Relaxed structures from a DFT study of interstitial Li at the perfect basal screw dislocation in GaN (P63mc)

They can include metastable forms and reference structures, such as a clean host or a free molecule. Learned potentials proposed many of the starting structures, and made any amorphous part.

The defect in the dipole's cell (Ga288LiN288, net moment 1 μB), relaxed in r2SCAN:
577
Lattice="16.6421 -15.5336 1.5917 16.5744 15.5336 -1.592 0 0 12.7345" pbc="T T T"
N 23.27 7.445 -0.713
Ga 10.376 8.056 -0.59
N 12.217 7.435 -0.458
Ga 21.436 8.1 -0.536
N 21.438 10.052 -0.502
N 21.434 4.875 -0.45
Ga 12.221 5.489 -0.414
Ga 17.737 5.512 -0.35
N 17.739 7.461 -0.42
Ga 15.899 8.092 -0.397
N 15.905 10.04 -0.383
Ga 12.226 10.653 -0.447
Ga 17.741 10.686 -0.391
N 15.903 4.864 -0.327
N 17.743 12.635 -0.308
Ga 15.905 13.268 -0.267
N 12.201 2.259 -0.197
N 17.727 2.275 -0.191
Ga 15.892 2.914 -0.176
N 15.939 -0.317 0.102
N 21.492 -0.328 0.12
Ga 17.772 0.329 0.051
Ga 12.235 0.315 0.163
N 3.862 2.279 0.22
Ga 29.754 2.913 0.223
N 17.77 -2.9 0.3
Ga 15.93 -2.268 0.279
Ga 23.308 0.339 0.326
N 12.242 -2.92 0.375
Ga 21.49 -2.284 0.41
N 10.427 -0.324 0.367
N 26.038 2.229 0.396
Ga 10.411 -2.268 0.522
N 10.402 -5.5 0.642
Ga 7.608 2.903 0.571
N 7.611 4.851 0.627
Ga 26.057 5.491 0.618
Ga 23.312 -4.893 0.724
N 23.295 -2.957 0.767
Ga 6.702 -4.842 0.926
Ga 24.242 2.904 0.945
N 24.221 4.852 0.932
Ga 24.204 8.092 0.856
N 27.035 -5.537 1.008
N 6.691 -2.888 0.959
Ga 9.444 5.478 0.981
N 9.435 7.426 0.983
Ga 20.499 5.518 1.141
N 20.5 7.466 1.066
Ga 13.137 8.08 1.143
Ga 20.506 10.688 1.107
Ga 4.856 -2.265 1.177
Ga 27.065 -2.294 1.166
N 9.392 2.246 1.241
N 13.144 4.854 1.2
N 18.661 4.875 1.244
N 14.978 7.45 1.194
Ga 18.661 8.101 1.164
N 13.147 10.026 1.15
N 18.667 10.05 1.19
Ga 14.981 10.676 1.213
N 28.891 -2.937 1.262
Ga 6.644 0.354 1.323
N 20.469 2.274 1.301
Ga 14.977 5.502 1.252
N 14.988 12.624 1.311
Ga 18.663 13.274 1.291
N 27.112 -0.355 1.388
N 4.84 -0.315 1.4
N 14.963 2.268 1.427
Ga 13.13 2.908 1.384
Ga 18.643 2.925 1.378
N 32.553 -0.316 1.5
Ga 1.159 0.333 1.505
Ga 28.895 0.315 1.496
Ga 20.508 0.338 1.645
N 15.015 -13.259 1.748
N 18.686 -0.315 1.674
Ga 14.991 0.32 1.671
Ga 18.68 -12.609 1.766
N 13.17 -0.326 1.765
N 28.832 2.266 1.811
N 18.696 -10.658 1.921
Ga 15.014 -10.03 1.929
N 15.005 -2.912 1.884
Ga 13.167 -2.274 1.938
Ga 18.693 -2.267 1.884
Ga 4.795 2.93 1.853
N 13.18 -10.672 1.994
Ga 20.533 -10.021 2.011
N 15.008 -8.079 1.993
Ga 18.694 -7.438 2.012
N 18.697 -5.488 1.993
Ga 15.006 -4.861 1.983
N 20.529 -2.899 1.998
Ga 9.443 0.318 1.951
N 6.59 2.245 2.037
Ga 26.999 2.903 1.97
N 20.532 -8.073 2.108
Ga 13.166 -7.449 2.057
N 13.17 -5.5 2.066
Ga 20.538 -4.854 2.076
N 24.341 -0.334 2.148
N 9.465 -8.088 2.225
Ga 9.472 -4.853 2.246
N 9.462 -2.903 2.155
N 26.997 4.854 2.175
Ga 6.663 5.488 2.212
Ga 24.242 -7.463 2.337
N 24.253 -5.514 2.331
Ga 24.265 -2.263 2.344
N 7.635 -5.487 2.494
Ga 7.641 -2.252 2.54
Ga 23.268 5.51 2.523
N 23.266 7.46 2.466
Ga 26.091 -4.875 2.574
N 23.187 2.258 2.645
N 10.387 4.844 2.609
Ga 10.368 8.077 2.588
Ga 21.43 8.105 2.641
N 26.085 -2.93 2.696
N 21.423 4.89 2.733
N 12.209 7.444 2.726
N 21.437 10.055 2.68
Ga 12.213 10.667 2.733
N 3.925 -2.895 2.768
N 7.689 -0.31 2.758
Ga 10.375 2.902 2.832
Ga 12.217 5.495 2.769
Ga 17.73 5.516 2.827
N 17.736 7.464 2.761
Ga 15.896 8.095 2.785
N 15.904 10.043 2.8
Ga 17.74 10.687 2.791
Ga 29.794 -2.273 2.88
Ga 26.064 0.307 2.94
Ga 21.389 2.943 2.854
N 15.897 4.867 2.855
N 17.741 12.636 2.874
Ga 15.903 13.271 2.916
Ga 3.906 0.346 3.044
N 12.202 2.259 2.986
N 17.706 2.277 2.986
Ga 15.876 2.918 3.004
N 2.085 -0.311 3.07
N 29.809 -0.326 3.072
Ga 31.625 0.326 3.112
Ga 17.717 0.33 3.221
N 17.764 -13.254 3.339
N 15.901 -0.322 3.279
N 21.419 -0.314 3.311
Ga 12.236 0.314 3.345
Ga 15.931 -12.615 3.354
Ga 23.205 0.395 3.404
N 3.863 2.28 3.406
Ga 29.75 2.914 3.41
N 15.938 -10.665 3.509
Ga 17.773 -10.023 3.519
N 17.759 -2.908 3.479
Ga 15.921 -2.271 3.46
N 10.428 -0.324 3.55
N 21.463 -10.654 3.605
Ga 12.254 -10.034 3.608
N 17.77 -8.074 3.597
Ga 15.929 -7.444 3.585
N 15.93 -5.494 3.578
Ga 17.768 -4.857 3.573
N 12.244 -2.918 3.558
Ga 21.461 -2.272 3.596
N 26.003 2.258 3.552
N 12.24 -8.082 3.657
Ga 21.467 -7.443 3.713
N 21.472 -5.491 3.686
Ga 12.243 -4.865 3.662
Ga 10.412 -2.267 3.705
Ga 10.4 -7.444 3.8
N 10.404 -5.493 3.825
Ga 7.609 2.905 3.755
N 7.612 4.853 3.812
Ga 26.057 5.509 3.796
N 23.301 -8.093 3.904
Ga 23.31 -4.847 3.889
N 23.289 -2.892 3.905
Ga 24.203 8.101 4.038
Ga 6.702 -4.84 4.108
N 6.692 -2.886 4.142
Ga 24.215 2.959 4.089
N 24.218 4.895 4.099
N 27.017 -5.507 4.179
Ga 9.442 5.487 4.161
N 9.429 7.438 4.16
N 20.494 7.482 4.246
Ga 27.023 -2.266 4.33
Ga 20.481 5.539 4.317
Ga 13.135 8.087 4.324
Ga 18.655 8.108 4.346
N 13.142 10.034 4.326
Ga 20.504 10.691 4.289
N 28.856 -2.92 4.439
Ga 4.857 -2.264 4.36
N 9.393 2.246 4.426
N 13.143 4.856 4.382
N 18.648 4.885 4.424
Ga 14.975 5.505 4.436
N 14.975 7.454 4.377
N 18.665 10.055 4.372
Ga 14.977 10.679 4.393
N 27.033 -0.322 4.525
Ga 6.646 0.355 4.507
N 20.428 2.292 4.478
N 14.978 12.628 4.489
Ga 18.663 13.275 4.473
N 4.842 -0.314 4.584
N 14.961 2.27 4.615
Ga 13.128 2.91 4.569
Ga 18.608 2.939 4.556
N 32.548 -0.315 4.682
Ga 1.156 0.335 4.688
Ga 28.847 0.318 4.665
N 18.603 -0.323 4.84
Ga 20.39 0.353 4.787
N 15.011 -13.259 4.934
Ga 14.982 0.321 4.859
Ga 18.682 -12.607 4.952
N 13.164 -0.325 4.952
N 28.807 2.268 4.989
Ga 4.796 2.932 5.036
N 18.698 -10.656 5.107
Ga 15.014 -10.03 5.114
N 15.002 -2.912 5.069
Ga 13.165 -2.273 5.123
Ga 18.674 -2.273 5.064
Ga 9.446 0.318 5.136
Ga 26.974 2.907 5.142
N 13.18 -10.671 5.179
Ga 20.534 -10.016 5.195
N 15.007 -8.079 5.177
Ga 13.166 -7.447 5.242
Ga 18.692 -7.44 5.196
N 18.692 -5.491 5.178
Ga 15.005 -4.861 5.167
N 20.511 -2.914 5.176
N 6.591 2.246 5.22
N 20.534 -8.067 5.292
N 13.168 -5.498 5.25
Ga 20.532 -4.861 5.254
N 9.464 -2.9 5.339
N 24.301 -0.304 5.255
N 9.466 -8.074 5.406
Ga 9.473 -4.85 5.43
N 26.988 4.857 5.354
Ga 6.664 5.495 5.393
Ga 24.237 -7.443 5.517
N 24.242 -5.485 5.506
Ga 24.243 -2.235 5.51
N 23.262 7.476 5.647
N 7.635 -5.48 5.677
Ga 7.642 -2.251 5.724
N 23.156 2.382 5.731
Ga 23.259 5.53 5.7
Ga 26.083 -4.853 5.755
N 10.386 4.848 5.79
Ga 10.369 8.075 5.763
Ga 21.426 8.114 5.825
N 26.065 -2.903 5.877
N 7.691 -0.309 5.942
N 21.404 4.929 5.912
N 12.21 7.443 5.907
N 17.736 7.468 5.946
N 21.435 10.061 5.863
Ga 12.214 10.67 5.913
N 3.925 -2.892 5.951
Ga 10.375 2.905 6.016
Ga 21.344 2.997 6.013
N 15.896 4.868 6.038
Ga 12.218 5.495 5.953
Ga 17.728 5.521 6.015
Ga 15.895 8.097 5.968
N 15.903 10.045 5.98
Ga 17.739 10.69 5.974
Ga 29.781 -2.268 6.054
Ga 26.022 0.323 6.125
N 17.74 12.638 6.055
Ga 15.901 13.272 6.094
N 29.786 -0.32 6.236
Ga 3.907 0.346 6.226
N 12.202 2.26 6.172
N 17.706 2.279 6.18
Ga 15.875 2.92 6.193
N 2.086 -0.309 6.251
Ga 31.609 0.326 6.287
Ga 22.999 0.514 6.293
N 21.27 -0.338 6.393
Ga 17.708 0.332 6.419
N 17.761 -13.252 6.523
Ga 15.928 -12.615 6.539
N 15.895 -0.321 6.472
Ga 12.237 0.315 6.534
Ga 15.915 -2.27 6.646
N 3.863 2.281 6.588
Ga 29.734 2.911 6.59
N 15.937 -10.665 6.695
Ga 17.772 -10.023 6.704
N 12.245 -2.917 6.744
N 17.754 -2.907 6.667
N 10.429 -0.323 6.737
N 25.973 2.261 6.729
N 21.464 -10.65 6.788
Ga 12.249 -10.034 6.791
N 12.238 -8.082 6.841
N 17.769 -8.073 6.782
Ga 15.927 -7.444 6.77
N 15.928 -5.493 6.764
Ga 12.244 -4.863 6.848
Ga 17.765 -4.858 6.757
Ga 21.446 -2.269 6.761
Ga 21.468 -7.436 6.897
N 21.473 -5.48 6.87
Ga 10.412 -2.267 6.891
Ga 7.609 2.905 6.938
Ga 10.4 -7.439 6.985
N 10.404 -5.489 7.01
N 7.611 4.854 6.993
Ga 26.055 5.511 6.979
N 23.303 -8.084 7.085
Ga 23.31 -4.828 7.074
N 23.293 -2.854 7.101
Ga 24.199 2.987 7.232
Ga 24.2 8.094 7.228
N 27.021 -5.512 7.346
Ga 6.702 -4.84 7.293
N 6.692 -2.885 7.327
N 24.212 4.916 7.268
Ga 9.441 5.487 7.343
N 9.43 7.439 7.341
N 20.494 7.493 7.434
Ga 4.857 -2.264 7.544
Ga 27.024 -2.259 7.514
Ga 20.481 5.555 7.51
Ga 13.138 8.083 7.505
Ga 18.654 8.112 7.533
N 13.147 10.029 7.504
Ga 20.504 10.689 7.476
N 28.86 -2.917 7.618
N 9.392 2.247 7.609
N 13.146 4.854 7.565
N 18.652 4.886 7.609
Ga 14.979 5.504 7.622
N 14.979 7.453 7.561
N 18.663 10.058 7.556
Ga 14.981 10.678 7.576
N 27.02 -0.315 7.702
Ga 6.646 0.355 7.69
N 20.452 2.295 7.665
Ga 18.622 2.938 7.746
N 14.987 12.626 7.67
Ga 18.662 13.274 7.656
N 4.842 -0.314 7.767
Ga 28.839 0.317 7.84
N 14.966 2.27 7.805
Ga 13.131 2.909 7.755
N 32.546 -0.313 7.854
Ga 1.154 0.334 7.866
N 18.621 -0.321 8.039
Ga 20.406 0.345 7.979
N 14.998 -13.258 8.114
Ga 18.682 -12.606 8.135
N 13.17 -0.324 8.142
Ga 14.99 0.322 8.056
N 28.795 2.266 8.171
Ga 4.796 2.931 8.219
N 18.698 -10.655 8.29
Ga 15.009 -10.031 8.298
N 15.004 -2.91 8.26
Ga 13.166 -2.273 8.31
Ga 18.667 -2.271 8.25
Ga 9.445 0.318 8.32
Ga 26.953 2.889 8.335
N 13.173 -10.673 8.362
Ga 20.535 -10.015 8.378
N 15.005 -8.08 8.362
Ga 13.163 -7.45 8.428
Ga 18.692 -7.438 8.381
N 13.168 -5.5 8.435
N 18.692 -5.487 8.363
Ga 15.005 -4.86 8.354
Ga 20.532 -4.861 8.439
N 20.508 -2.904 8.354
N 6.591 2.246 8.403
N 20.534 -8.065 8.474
N 9.463 -2.903 8.524
N 26.976 4.843 8.537
N 9.466 -8.073 8.589
Ga 9.472 -4.853 8.616
Ga 6.663 5.492 8.575
Ga 24.237 -7.439 8.699
N 24.245 -5.477 8.692
Ga 24.309 -2.325 8.743
Ga 23.049 0.599 8.722
N 23.268 7.451 8.84
N 7.633 -5.485 8.863
Ga 26.108 -4.89 8.941
Ga 7.641 -2.252 8.909
N 23.209 2.467 8.927
Ga 23.275 5.491 8.907
Ga 10.377 8.056 8.949
N 24.477 -0.472 9.014
N 10.387 4.847 8.973
Ga 21.433 8.102 9.016
N 21.436 10.054 9.049
N 26.125 -2.962 9.069
N 3.924 -2.893 9.135
N 7.69 -0.309 9.127
N 21.408 4.931 9.096
Ga 12.222 5.489 9.137
N 12.218 7.435 9.091
N 17.739 7.465 9.132
Ga 12.229 10.656 9.098
Ga 29.791 -2.271 9.233
Ga 10.375 2.904 9.198
Ga 21.366 3.004 9.209
N 15.903 4.866 9.224
Ga 17.736 5.517 9.204
Ga 15.898 8.094 9.153
N 15.904 10.042 9.165
Ga 17.74 10.689 9.16
N 17.741 12.637 9.241
Ga 15.903 13.27 9.279
N 2.083 -0.31 9.432
N 29.801 -0.322 9.406
Ga 3.905 0.345 9.408
Ga 26.125 0.291 9.43
N 12.202 2.26 9.356
N 17.725 2.28 9.371
Ga 15.889 2.917 9.38
Ga 31.62 0.326 9.462
N 21.481 -0.299 9.586
Ga 17.747 0.335 9.628
N 17.759 -13.253 9.704
Ga 15.925 -12.615 9.717
N 15.924 -0.317 9.665
Ga 12.237 0.315 9.719
Ga 15.924 -2.268 9.835
N 3.862 2.28 9.77
Ga 29.737 2.911 9.768
N 15.936 -10.665 9.876
Ga 17.771 -10.023 9.887
N 15.932 -5.492 9.948
Ga 17.769 -4.852 9.946
N 12.244 -2.919 9.929
N 17.764 -2.899 9.861
Ga 21.446 -2.295 9.929
N 10.429 -0.324 9.92
N 21.464 -10.652 9.97
Ga 12.238 -10.042 9.975
N 12.234 -8.088 10.026
N 17.769 -8.073 9.966
Ga 15.928 -7.443 9.953
Ga 12.242 -4.866 10.032
N 26.017 2.233 9.951
Ga 21.467 -7.438 10.081
N 21.473 -5.482 10.055
Ga 10.412 -2.268 10.075
Ga 7.608 2.904 10.12
Ga 10.396 -7.449 10.174
N 10.402 -5.496 10.196
N 7.611 4.853 10.176
Ga 26.041 5.475 10.173
N 23.303 -8.088 10.265
Ga 23.313 -4.843 10.277
N 23.298 -2.879 10.331
Ga 24.202 8.088 10.411
N 27.039 -5.538 10.536
Ga 6.701 -4.842 10.478
N 6.691 -2.887 10.511
Ga 24.211 2.836 10.517
N 24.211 4.825 10.485
Ga 9.444 5.48 10.529
N 9.437 7.43 10.53
Li 23.379 -0.739 10.584
N 20.499 7.477 10.624
Ga 4.855 -2.265 10.728
Ga 27.062 -2.294 10.706
N 13.148 4.853 10.75
Ga 20.496 5.534 10.708
N 14.981 7.449 10.745
Ga 13.14 8.077 10.692
Ga 18.66 8.105 10.718
N 13.149 10.023 10.696
N 18.665 10.053 10.74
Ga 20.506 10.686 10.659
N 28.894 -2.935 10.804
N 9.391 2.246 10.791
N 20.493 2.294 10.847
N 18.664 4.878 10.797
Ga 14.981 5.501 10.805
Ga 14.983 10.674 10.763
Ga 18.662 13.273 10.841
N 27.14 -0.36 10.934
Ga 6.644 0.354 10.874
Ga 13.133 2.907 10.937
Ga 18.656 2.928 10.936
N 14.994 12.622 10.859
N 4.84 -0.314 10.951
N 32.546 -0.314 11.038
Ga 28.911 0.315 11.041
N 14.967 2.269 10.985
Ga 1.155 0.333 11.05
N 18.73 -0.303 11.221
Ga 14.996 0.321 11.237
Ga 20.574 0.359 11.177
N 15.002 -13.259 11.294
Ga 18.68 -12.608 11.317
N 13.174 -0.325 11.324
N 15.005 -2.91 11.442
Ga 18.699 -2.256 11.438
N 28.828 2.264 11.361
Ga 4.794 2.93 11.402
N 13.173 -10.674 11.543
N 18.697 -10.658 11.472
Ga 15.009 -10.031 11.479
N 15.006 -8.08 11.545
N 18.699 -5.486 11.545
Ga 15.006 -4.86 11.537
N 20.533 -2.893 11.548
Ga 13.168 -2.274 11.493
Ga 9.443 0.318 11.503
Ga 26.989 2.889 11.531
Ga 20.533 -10.019 11.56
Ga 13.164 -7.451 11.609
Ga 18.694 -7.437 11.563
N 13.17 -5.501 11.618
Ga 20.538 -4.853 11.628
N 6.59 2.245 11.586
N 20.533 -8.071 11.655
N 9.461 -2.904 11.707
N 26.991 4.843 11.728
N 9.462 -8.098 11.776
Ga 9.471 -4.854 11.799
Ga 6.663 5.487 11.76
Ga 24.242 -7.46 11.882
N 24.259 -5.506 11.877
N 7.634 -5.489 12.046
Ga 24.377 -2.375 12.029
N 24.532 -0.5 11.995
Ga 26.124 -4.926 12.128
Ga 7.64 -2.252 12.092
Ga 23.279 5.487 12.081
N 23.225 2.207 12.22
N 10.388 4.844 12.159
N 26.178 -3.004 12.264
N 3.924 -2.896 12.319
N 7.688 -0.31 12.309
Ga 29.799 -2.278 12.426
Ga 10.375 2.902 12.382
Ga 21.431 2.921 12.412
N 2.082 -0.311 12.617
N 29.825 -0.33 12.619
Ga 3.904 0.344 12.593
Ga 26.155 0.256 12.557
Ga 31.635 0.325 12.659
N 17.76 -13.254 12.887
Ga 15.927 -12.616 12.899
N 15.936 -10.666 13.058
Ga 17.772 -10.023 13.069
N 17.771 -8.073 13.148
Ga 15.93 -7.443 13.135
N 15.934 -5.492 13.13
Ga 17.772 -4.852 13.126
N 21.462 -10.654 13.154
Ga 12.247 -10.039 13.159
N 12.237 -8.087 13.209
N 21.466 -5.498 13.238
Ga 12.241 -4.868 13.214
Ga 21.463 -7.449 13.264
Ga 10.396 -7.453 13.352
N 23.303 -8.093 13.451
